At the r2SCAN meta-GGA level, the point defect Ti_i in cubic scandium sesquioxide in Ia-3 (remark: the spin is unsure; a lower state may be missing) shows a Ti local moment for q = +3 (PAW sphere) of 0.72 μB, a Ti local moment for q = +2 (PAW sphere) of 1.32 μB and a Ti local moment for q = -1 (PAW sphere) of 0.49 μB.